Simulation summary

formula; space group; case; theory; remark; result
Na2MnCoAs2; P-4m2; neutral sodium vacancy, 24-site supercell; LDA; doubtful; "N(E) within ~0.4 eV of EF 0.512 states/eV per atom; electron spin polarization in an energy window around EF 11.82 %; net spin magnetic moment per cell 5.933 μ_B; maximum local spin moment 2.886 μ_B"
SnGe9; R3m; indium replacing tin, site fraction 1/4; vdW-DF-cx; -; N(E) within ~0.4 eV of EF 0.078 states/eV per atom